Computed values

Ga_As near the interface of pseudomorphic In0.5Ga0.5As on InP(001), 1.0 Å into the In0.5Ga0.5As from interface 1, at a site bonded to 1 Ga + 3 In
functional: TASK
remark: one site in one model; not converged with the cell's size; the same calculation in HSE06 missed its lab check
transition level above valence band of In0.5Ga0.5As (0/-1): 0.32 eV

2H-molybdenum disulfide, Re–H defect pair (Re_Mo–H_i), 2H polytype, at the measured lattice, charge 0, Cs symmetry, local vibrational mode: the 2nd highest of 3, a bend or wag of H across its bond to S
functional: r2SCAN
isotope shift of the harmonic wavenumber (D in place of the defect's H): -238.1 cm-1
harmonic H/D wavenumber ratio (D in place of the defect's H): 1.398

monoclinic gallium oxide, Fe–Zn defect pair (FeGa–ZnGa), charge -1, spin 5/2, on the Ga site with 4 O at a mean 1.84 Å and the Ga site with 6 O at a mean 2.00 Å, about C1 symmetry, nucleus: Zn with 4 O at 1.92 to 1.96 Å, part of the defect, 3.27 Å from the atom with the most spin
functional: DD-PBE0 on HSE06 geometries
quadrupole coupling eQVzz/h of ⁶⁷Zn: 8.54 MHz
net spin on the atom (in its Voronoi cell): 0.007 electrons

the gas-phase ligand exchange AlF3 + Al(N(CH3)2)3 → Al(N(CH3)2)F2 + Al(N(CH3)2)2F
functional: collision theory for hard spheres 5 Å across
remark: not checked against measurements; no saddle was found, and the real rate may be far lower; the pair may be trapped as a complex
log10 of an upper bound on the rate constant in cm³ molecule⁻¹ s⁻¹ (100 °C, high-pressure limit): -9.5
log10 of an upper bound on the rate constant in cm³ molecule⁻¹ s⁻¹ (200 °C, high-pressure limit): -9.5
log10 of an upper bound on the rate constant in cm³ molecule⁻¹ s⁻¹ (300 °C, high-pressure limit): -9.4
log10 of an upper bound on the rate constant in cm³ molecule⁻¹ s⁻¹ (400 °C, high-pressure limit): -9.4

gaseous PdS, name: palladium monosulfide
functional: binary-encounter-Bethe (BEB) theory on G0W0 levels//ωB97X-D3(BJ)
remark: not checked against measurements
electron-impact ionization rate coefficient (Maxwellian electrons, kT = 2 eV): 6.7e-16 m³/s
electron-impact ionization rate coefficient (Maxwellian electrons, kT = 3 eV): 4.3e-15 m³/s
electron-impact ionization rate coefficient (Maxwellian electrons, kT = 5 eV): 2.2e-14 m³/s
electron-impact ionization rate coefficient (Maxwellian electrons, kT = 10 eV): 9.3e-14 m³/s

silanol-terminated SiO2 (α-cristobalite, (101) face) with 4.9 single ≡Si–OH sites per nm², C atom (in a molecule with no bond to the surface; bonded to 3 H and N; one of 10 alike) of intact adsorbed Ta(NMe2)5, coverage 0.61 per nm²
functional: HSE06 ΔSCF on r2SCAN+rVV10 geometries
remark: not checked against measurements; at best metastable, as a reacted form is lower
core-level C 1s binding-energy shift (relative to C bonded to 3 H and N in gaseous Ta(NMe2)5): -0.15 eV

a-InGaZnO4, one Ne atom, at one cell's bottleneck, in a ring of 2 Ga, 3 In, 1 Zn and 6 O atoms, centred 1.75 Å from the nearest atom of the undisturbed glass, closest contact Ne to O 2.27 Å
functional: transition-state theory on r2SCAN+rVV10
remark: not checked against measurements; a learned potential made the glass; bonds of the glass change; a lower path may be missing; uncertain by an order of magnitude or more; a real film may be far more permeable
log10 of the permeability in mol/(m s Pa) (that cell's, dilute gas, 25 °C): -55.8
log10 of the permeability in mol/(m s Pa) (that cell's, dilute gas, 200 °C): -40.2
log10 of the permeability in mol/(m s Pa) (that cell's, dilute gas, 400 °C): -32.3

intermediate in the gas-phase formation of RhH(SiCl3)Cl(PF3) from RhCl(PF3) and SiHCl3 via oxidative addition, triplet, with both the old and the new bonds
functional: ωB97X-D3(BJ)
entropy at 298 K and 1 bar relative to the separated reactants: -157.2 J/(mol K)
Rh-Cl distance (additional bond between the two reactants): 2.67 Å
Rh-Cl Mayer bond order (additional bond between the two reactants): 0.34
total Hirshfeld charge on the first reactant's atoms: -0.09 e
net spin population on the first reactant's atoms: 1.79

Ni2Al3 (P-3m1), Na migration by the vacancy mechanism, on Ni's site, paired with a vacancy of Ni
functional: PBEsol on r2SCAN geometries
remark: the same calculation in r2SCAN missed its lab check; an upper bound
activation energy of diffusion at a fixed vacancy concentration: 1.37 eV

solid Cu(C11H19O2)(C8H18Si2) (C11H19O2 has SMILES CC(C)CC(=O)C=C([O-])C(C)(C)C, C8H18Si2 has SMILES C[Si](C)(C)C#C[Si](C)(C)C), molecular crystal, space group P21/c, 4 formula units per primitive cell
functional: r2SCAN-D4//rev-vdW-DF2
remark: the same calculation in rev-vdW-DF2 missed its lab check on differences between like compounds; melting and decomposition are ignored; this method overstates metal-organics' vapor pressures, on average over tenfold; a very soft mode may overstate the entropy and pressure
log10 of the vapor pressure in Pa (25 °C): -1.5
log10 of the vapor pressure in Pa (75 °C): 1.6

free-standing (111) slab of cubic (Fm-3m) ZrO2 with 5 cation layers, with 2 × (O replaced by 2 F) on each face per 45 Å² cell
functional: one-shot HSE06 on r2SCAN+rVV10 orbitals and geometries
remark: not checked against measurements; the film left that phase as it relaxed, and what it became depends on the search
excess energy per surface area (mean of both faces, relative to the crystal and free HF and H2O at 0 K): -0.653 J/m²
energy relative to the bulk monoclinic (P21/c) phase and free HF and H2O at 0 K: -7.6 meV per cation

the reaction Al(CH3)2BrCl* + ZrBr3* → Zr(CH3)Br3* + Al(CH3)BrCl* on Al-terminated D023-ZrAl3(110)
functional: rev-vdW-DF2
remark: this method puts whole depositions too far uphill
reaction energy (each species adsorbed separately): -0.91 eV

a single Na adatom on bare Ge(100), with buckled dimers (p(2×2))
functional: transition-state theory on PBEsol with r2SCAN+rVV10's prefactor
remark: the same calculation in r2SCAN+rVV10 missed its lab check on barriers; it lies within the top layers, so is no ordinary adatom
rate per path of hopping in the second easiest direction (25 °C): 2.5e+07 s⁻¹
rate per path of hopping in the second easiest direction (100 °C): 2.2e+08 s⁻¹
rate per path of hopping in the second easiest direction (250 °C): 2.7e+09 s⁻¹
rate per path of hopping in the second easiest direction (400 °C): 1.1e+10 s⁻¹

Re_4 cluster on a 1T-HfS2 monolayer, lowest form found, unreacted with the surface
functional: r2SCAN+rVV10
remark: this method missed its lab check; rests on an intact structure that is metastable against reacting with the surface
binding energy per atom against isolated adatoms (positive if bound): 0.73 eV
energy per atom relative to the bulk metal: 3.38 eV
binding energy per atom against free atoms (positive if bound): 4.58 eV
energy to split into adsorbed clusters of 2 and 2 atoms: 3.58 eV

bare Al(110), recoil ejection of Al from the surface, kick along the outward normal to the Al atom, which has 11 Al-Al bonds to the surface and lies 1.28 Å below the highest atom, 0.90 nm² cell at 0 K, one trajectory after a recoil of 5.462 eV
functional: r2SCAN molecular dynamics
gain in potential energy (at 65.33 fs): 2.30 eV
gain in potential energy (at 75.57 fs): 2.79 eV
gain in potential energy (at 89.58 fs): 3.44 eV
gain in potential energy (at 106.39 fs): 4.00 eV
gain in potential energy (at 123.64 fs): 4.32 eV

interstitial B near the interface of Si4O5N2 on Si(001), 0.5 Å into the amorphous Si4O5N2 from interface 2, bonded to 1 O + 2 Si at charge +1, bonded to 1 N + 1 O + 1 Si at charge -1
functional: HSE06
remark: one site in one model
net spin moment (charge state -1): 0.00 μB
length of the B atom's shortest bond, to O (charge state -1): 1.335 Å
intrinsic atomic orbital (IAO) charge of the B atom (charge state -1): 0.12 e

Al(CH3)3Br on the Al-terminated (110) surface of Al3Ta precovered with 8.6 C/nm², 1.4 nm² cell
functional: optB88-vdW//rev-vdW-DF2
remark: the same calculation in rev-vdW-DF2 missed its lab check on clean surfaces; the surface itself rearranges; the layer rearranges into a lower form than its reference; may include a further rebuilding of the surface
formation energy (against Al(s), HBr(g), CH4(g) and H2(g)): -1.66 eV
change in adsorption energy from the clean surface (positive if weaker): -0.86 eV

Si/Sn co-substituted ZrO2 (monoclinic, P21/c) with cation fractions of 3.12% and 3.12%, respectively, stress-free, one quasi-random Zr30SiSnO64 cell
functional: r2SCAN+rVV10
density: 5.765 g/cm³
effective polar phonon frequency: 352 cm-1

the reaction Al(C2H5)(hfac)* → Al(C2H5)* + hfac* on Al/Cu-terminated η2-CuAl(001) (axes b < c < a), hfac: hexafluoroacetylacetonate
functional: rev-vdW-DF2
remark: this method missed its lab check; only an estimate, as no saddle converged; further bonds break past the saddle
activation barrier from the adsorbed reactant: 1.79 eV

W(NtBu)2(NMe2)2 adsorbed on bare hexagonal La2O3(0001), coverage 0.62 per nm², intact
functional: HSE06-D3//r2SCAN+rVV10
remark: not checked against measurements
adsorption energy (negative if bound): -2.63 eV

MoBr2 adsorbed on tetragonal MoSi2(110) with mixed Mo/Si termination
functional: RPBE//rev-vdW-DF2
remark: the same calculation in rev-vdW-DF2 missed its lab check
formation energy (against Mo(s), HBr(g) and H2(g)): -1.77 eV

gaseous AlCpCl, name: chloro(cyclopentadienyl)aluminium
functional: binary-encounter-Bethe (BEB) theory on G0W0 levels//ωB97X-D3(BJ)
remark: not checked against measurements
total electron-impact ionization cross section at 50 eV: 18.0 Å²
total electron-impact ionization cross section at 70 eV: 18.5 Å²
total electron-impact ionization cross section at 100 eV: 17.6 Å²
total electron-impact ionization cross section at 200 eV: 13.5 Å²
total electron-impact ionization cross section at 500 eV: 7.71 Å²
total electron-impact ionization cross section at 1000 eV: 4.62 Å²

hydroxylated anatase TiO2(001), with 4.7 terminal OH per nm², reaction O-Ti(OtBu)3* + H2O → O-Ti(OH)(OtBu)2* + tBuOH (co-reactant's ligand exchange; following O-H* + Ti(OtBu)4 → O-Ti(OtBu)3* + tBuOH; the grafted Ti is bonded to one O and one OH of the surface), 1.28 nm² cell
functional: r2SCAN+rVV10
Bader charge of the reacting Ti atom at the transition state: 2.31 e

a-TeO2, reaction Te-O + NH3 → Te-NH2 + H-O of one molecule with one Te-O bond, at one 1.95 Å bond picked for a low transition state, with the attacked Te bonded to 4 O, and the leaving O to 2 Te at an angle of 134° to the bond, with the molecule beside it, before it reacts
functional: r2SCAN+rVV10
remark: a learned potential made the glass
distance from the attacked Te to the leaving O: 1.98 Å
distance from the attacked Te to the molecule's N: 2.18 Å
distance from the molecule's N to the transferred H: 1.04 Å
distance from the leaving O to the transferred H: 2.34 Å